Calculated properties

MoCl4(a) → MoCl3(a) + Cl(a) on the Mo(110) surface with a preadsorbed oxygen density of 10.7 atoms/nm², A = 1.12 nm² by rev-vdW-DF2 (remark: the layer has a lower arrangement that the search missed) -> Mo-Cl bond length in the transition state (breaking bond) 2.60 angstrom, abs(ν_imag) at the TS, rigid slab 38 1/cm, net adsorbate charge at the transition state from Bader analysis -0.67 e, change in forward activation energy on including zero-point energy -0.01 eV
MoO2Cl2* + Si* -> MoO2Cl* + SiCl* step on the Si-terminated Mo3Si(110) slab by rev-vdW-DF2 (remark: the barrier may be too low, as DFT didn't follow the whole path) -> Mo-Cl bond length in the transition state (breaking bond) 3.60 angstrom, Cl–Si distance in the transition state, forming bond 2.19 angstrom, abs(ν_imag) at the TS, rigid slab 37 1/cm, net adsorbate charge at the transition state from Bader analysis -2.55 e, change in forward activation energy on including zero-point energy 0.00 eV
surface reaction MoCl4(ads) → MoCl3(ads) + Cl(ads) on the Mo/N-terminated (001) plane of β-Mo2N by rev-vdW-DF2 (remark: it probably has a faster way to split) -> Mo-Cl bond length in the transition state (breaking bond) 2.94 angstrom, abs(ν_imag) at the TS, rigid slab 99 1/cm, net adsorbate charge at the transition state from Bader analysis -1.43 e, change in forward activation energy on including zero-point energy -0.01 eV
MoCl5* dissociation into MoCl4* and Cl* on the Si-terminated (112) surface of tetragonal MoSi2 with 7.3 preadsorbed H atoms per nm², A = 1.24 nm² by rev-vdW-DF2 (remark: the surface itself rearranges; the layer rearranges into a higher form than its reference, and a lower one may exist) -> Mo-Cl bond length in the transition state (breaking bond) 3.06 angstrom, abs(ν_imag) at the TS, rigid slab 57 1/cm, net adsorbate charge at the transition state from Bader analysis -1.67 e, change in forward activation energy on including zero-point energy -0.01 eV